Computed values

* biaxially strained Cl-covered Si(001)-(2×1), ε = +1.5%, reaction Ge (second layer) + Si (top layer) → Ge (top layer) + Si (second layer) (direct exchange between the top two layers; the two bonded atoms swap places directly, with no adatom or vacancy to help), 2.44 nm² simulation cell: transition-state theory on HSE06-D3(BJ)//r2SCAN+rVV10 (remark: not checked against measurements) log10 of the rate constant of crossing the barrier in s⁻¹ (400 °C) -12.0, log10 of the rate constant of crossing the barrier in s⁻¹ (600 °C) -6.1, log10 of the rate constant of crossing the barrier in s⁻¹ (800 °C) -2.4, log10 of the rate constant of crossing the barrier in s⁻¹ (1000 °C) 0.2
* gas-phase dissociation GeH2(vinyl) → GeH2 + C2H3: B2GP-PLYP-D3(BJ)//ωB97X-D3(BJ) (remark: not checked against measurements) bond dissociation energy at 0 K 2.61 eV
* amorphous InGaZnO4 of low density (4.75 g/cm³), Ga atom (bonded to 4 O; 3.96 Å from the defect) at an O vacancy holding two H (charge 0; as two H on metals; the missing O was bonded to 1 In and 3 Zn; nearest metals Zn at 1.9 Å, In at 2.0 Å, Zn at 2.1 Å, Zn at 2.9 Å and Zn at 3.1 Å): HSE06 on r2SCAN geometries (remark: such values missed their lab check; a learned potential made the glass) quadrupole coupling C_Q of ⁷¹Ga 16.4 MHz
* the reaction MoBr3* → MoBr2* + Br* on Mo(111): harmonic transition-state theory on rev-vdW-DF2 (remark: this method missed its lab check on barriers; the saddle is mainly another motion than the bond's breaking) log10 of the forward rate constant in s⁻¹ (200 °C) 11.2, log10 of the forward rate constant in s⁻¹ (300 °C) 11.4, log10 of the forward rate constant in s⁻¹ (400 °C) 11.5, log10 of the backward rate constant in s⁻¹ (300 °C, per site at unit coverages) 9.7
* dehydrated a-SiO2 surface carrying free OH groups (1.4 per nm²) alongside strained, exposed Si atoms, Cl atom (in Cl5Ta; bonded to Ta, and to Si of the surface) of reacted TaCl5 (inserted into a surface Si-O bond), coverage 0.69 × 10¹⁴ cm⁻²: PBEsol ΔSCF on r2SCAN+rVV10 geometries (remark: its lab check passed, but had no case like this; one small patch, and a learned potential made the glass; the surface is metastable, as it has a lower form; other products may be lower) core-level Cl 2p3/2 binding energy (from the vacuum level of the adsorbate-free surface, calibrated to one measured line) 206.07 eV
* m-hafnium(IV) oxide, molybdenum in an interstitial position (Mo_i), spin state with total moment 1 μB for defect charge +5 and 2 μB for defect charge +4: HSE (remark: the spin is unsure; an unsure charge correction) transition level above valence band (+5/+4) 1.30 eV, transition level below conduction band (+5/+4) 4.42 eV
* CH3CH(ads) → CH3C(ads) + H(ads) on the Ru(0001) surface: harmonic transition-state theory on optB88-vdW//rev-vdW-DF2 (remark: the same calculation in rev-vdW-DF2 missed its lab check on barriers) log10 of the forward rate constant in s⁻¹ (200 °C) 13.0, log10 of the forward rate constant in s⁻¹ (300 °C) 13.1, log10 of the forward rate constant in s⁻¹ (400 °C) 13.1, log10 of the backward rate constant in s⁻¹ (300 °C, per site at unit coverages) 5.9
* GaAs(110), with one OH on each top Ga and one H on each top As, etch step *Ga + *AsH2 + HF(g) → *Ga-F + AsH3(g) (HF turning AsH2 into AsH3; once the site has reacted with 1 HF), 1.35 nm² cell: rev-vdW-DF2//r2SCAN+rVV10 (remark: not checked against measurements; a higher saddle may lie on the way; a lower path may exist; a surface atom is also pulled from its site; the saddle covers only a later part of the step; the saddle covers only part of the step; the surface is metastable, as it has a lower form) reverse barrier (from the adsorbed products) 0.21 eV
* the reaction CHCHC* → CHCC* + H* on Al-terminated Al3Ta(110): rev-vdW-DF2 (remark: this method missed its lab check) activation barrier from the adsorbed reactant 1.61 eV
* bare (111)-oriented copper surface, C atom (bonded to 2 H and C, and to Cu of the surface; one of 2 alike) of intact adsorbed C2H4, coverage 1.14 × 10¹⁴ cm⁻²: PBEsol ΔSCF on r2SCAN+rVV10 geometries (remark: not checked against measurements) core-level C 1s binding-energy shift (relative to C bonded to 2 H and C in gaseous C2H4, after adding the adsorbate-free surface's work function) -1.97 eV
* Si (Fd-3m), B on Si's site at the Frank partial of interstitial type, Burgers vector 1/3⟨111⟩, line along ⟨110⟩, fault plane (111), core structure: 5/7 ring, with every atom fourfold, one defect per 15.4 Å of line: HSE06 on r2SCAN geometries (remark: the same calculation in r2SCAN missed its lab check) binding energy to the dislocation (positive if they attract, Fermi level 0.19 eV above the valence band) 0.71 eV, binding energy to the dislocation (positive if they attract, Fermi level 0.8 eV above the valence band) 0.71 eV
* amorphous oxide with a metal composition of In:Ga:Zn = 5:1:6, In atom (bonded to 6 O at 2.10 to 2.25 Å), non-defective cell, melt-quench realization 1: HSE06 on r2SCAN geometries (remark: such values missed their lab check, which had only other elements; a learned potential made the glass) quadrupole coupling C_Q of ¹¹⁵In 91 MHz